Computed values

At the PBEsol on HSE06 geometries level, F substituting for O paired with Si substituting for La in hexagonal La$_{2}$O$_{3}$ (P-3m1, no. 164) (charge +1, spin 1/2, on the O site with 6 La at a mean 2.73 Å, about C1 symmetry, nucleus: La with 7 O at 2.33 to 2.77 Å, 6.69 Å from the atom with the most spin) (remark: hardly checked against measurements for such a metal; this charge is never the stable one; the cell is far too small for this state; the orbital term is left out, and may be large; the isotropic part lacks core polarization) shows an isotropic ¹³⁹La hyperfine coupling a of 26.1 MHz and an axial ¹³⁹La hyperfine coupling b (A∥ = a + 2b) of -0.37 MHz.
According to DFT-HSE06, Ga on Al's site next to La on Al's site in α-Al2O3 (R-3c) (charge +1, spin 1/2, about C1 symmetry, nucleus: La with 10 O at 2.14 to 3.04 Å, part of the defect, 4.16 Å from the atom with the most spin) (remark: the isotropic part lacks core polarization) has an isotropic ¹³⁹La hyperfine coupling a of 34.4 MHz and an axial ¹³⁹La hyperfine coupling b (A∥ = a + 2b) of 39.9 MHz.
According to DFT-HSE06, La substituting for Zr paired with Ti substituting for Zr in baddeleyite (ZrO$_{2}$) (charge -2, spin 1/2, about C1 symmetry, nucleus: La with 7 O at 2.27 to 2.48 Å, part of the defect, 3.8 Å from the atom with the most spin) (remark: hardly checked against measurements for such a metal; the isotropic part lacks core polarization) has an isotropic ¹³⁹La hyperfine coupling a of 5.66 MHz and an axial ¹³⁹La hyperfine coupling b (A∥ = a + 2b) of 0.53 MHz.